Calculated properties

[hybrid DFT (HSE06)] FeCo3Ga2 (P4/mmm), (101) surface, 8.1 Å film (remark: doubtful): work function Φ = 4.2 eV
[HSE12] rhombohedral Al4 Cu1 Ti2(112̄0) surface (R3m), 7.0-Å-thick slab: work function Φ = 3.8 eV
[optPBE-vdW] monoclinic Co2 Ni1 Se4(010) surface (C2/m), 3.5-Å-thick slab: work function Φ = 4.8 eV
[DFT-PBEsol] Ba2 In1 Zn1, (110)-oriented slab, ~14 Å thick: work function Φ = 2.7 eV
[DFT-PBEsol] Y2IrNi (Fm-3m), (110) surface, 7.1 Å film: work function Φ = 3.5 eV
[vdW-DF-C09] tetragonal In5 Pt1(110) surface (I4/mcm), 7.0-Å-thick slab: work function Φ = 3.9 eV
[SOGGA] rhombohedral Bi2 Ca1 Sn2(101̄1) surface (R3̄m), 7.7-Å-thick slab: work function Φ = 4.1 eV
[r2SCAN+D3(BJ)] cubic Rh1 Sb1 Zn1(110) surface (F4̄3m), 17.1-Å-thick slab: work function Φ = 4.6 eV